1. ordered Sn0.25Ge0.75Te [#8], neutral tin-site vacancy, 32-atom cell: LAK calculated HOMO-LUMO energy gap ΔEHL 0.000 eV
2. NiFe3B2 (110) [#42], 3.6 Å film: LDA (remark: doubtful: it includes the strain energy of another functional's geometry) surface energy per unit area 3.25 J/m²
3. cubic zirconium(III) nitride, arsenic-on-nitrogen substitution, 1 in 16: PBEsol unit-cell parameter a 4.618 Å, average distance from the dopant site to its 6 nearest neighbors 2.485 Å, lattice volume change on a per-atom basis 4.237 %
4. Hg2Cs4TeS3 [#6]: PBEsol (remark: doubtful) directionally averaged hole effective mass (harmonic mean) 1.254 m₀
5. NiCuSrAs2 [#119]: AM05 (remark: doubtful: it includes the strain energy of another functional's geometry) ΔEf -0.59 eV/atom
6. rock-salt PbSe [Fm-3m], (001) surface, 12.4 Å film: SCAN (remark: doubtful: it includes the strain energy of another functional's geometry) surface energy per unit area 0.20 J/m²
7. Al2GaInP4 [#156], neutral indium-on-phosphorus antisite defect (next to 3 Ga and 1 In), 32-atom cell: PBEsol average displacement of first-nearest-neighbor atoms away from the defect site 0.185 Å, maximum displacement of a host atom from its unrelaxed position 0.248 Å
8. D0a AlCu3 (100), 4.2 Å film: PBEsol surface energy per unit area 1.51 J/m²
9. BeGeAs2 [#160]: PET-OMat-S (machine-learned potential) ΔEf -0.13 eV/atom
10. LiAsSe2 [#12], neutral selenium-on-arsenic antisite defect, 32-atom cell, from the pure elements: PET-OMAD-S (machine-learned potential) ΔEf 0.56 eV
11. In3PSb2 [I-4m2], (100) surface, 4.5 Å film: PBE+D3(BJ) calculated lowest direct band-gap energy E_dir 0.789 eV
12. InSc2YN4 [#25], carbon-on-nitrogen substitution (site 1 of 4), under +2% of biaxial strain in the (001) plane (on the ordered crystal's own axes), 12.5% C: LDA calculated HOMO-LUMO energy gap ΔEHL 0.000 eV
13. L11 CuPt (10-10), 4.7 Å film: PBE average distance from each atom to its closest neighbor 2.558 Å, film thickness t from the outermost nuclear positions 3.738 Å, minimum nearest-neighbour distance 2.504 Å
14. ordered CdSe0.5Te0.5 [#115], neutral interstitial tellurium, 32-atom cell: PBEsol calculated widest band gap in the vicinity of the Fermi level 0.386 eV, calculated HOMO-LUMO energy gap ΔEHL 0.386 eV
15. In3PAsSb (100) [#44], 8.6 Å film: HSE06 calculated band gap 1.40 eV
16. TiVMnCo [P4mm]: PBE density of states within about 0.2 eV of the Fermi energy 0.864 states/eV per atom, spin polarisation near the Fermi level 52.99 %, largest local spin magnetic moment μ_spin 0.872 Bohr magnetons, polycrystalline shear modulus in the Voigt-Reuss-Hill approximation 80.58 GPa, Hill-averaged Young's modulus 212.7 GPa, C11 344.3 GPa
17. CdCl2 [R-3m], sheet, 3 layers: LDA valence band maximum below the vacuum level 8.13 eV
18. In2Na (10-11) [#191], 8.3 Å film: r2SCAN vacuum work function 3.33 eV
19. cuprite dicopper oxide: HSE03 calculated band gap 1.70 eV [lab value: band gap = 2.1 eV (298 K)]
20. TiW2HfO8 (010) [#65], 10.3 Å film: r2SCAN (remark: doubtful: it includes the strain energy of another functional's geometry) surface energy per unit area 1.22 J/m²
21. β-tritin tetranitride (0001), 6.9 Å film: r2SCAN electron affinity χ 5.46 eV
22. NiRuGe2 (110) [#123], 8.5 Å film: revPBE density of states within about 0.2 eV of the Fermi energy 0.653 states/eV per atom
23. SiMoN2H4 [#38], 2D slab, 1 layer: LDA (remark: doubtful: it includes the strain energy of another functional's geometry) ΔEf -0.05 eV/atom
24. B1 aluminium nitride (110), 5.7 Å film: PBE electron affinity χ 3.81 eV [lab value: AlN (wurtzite, P63mc): electron affinity = 1.9 eV (298 K)]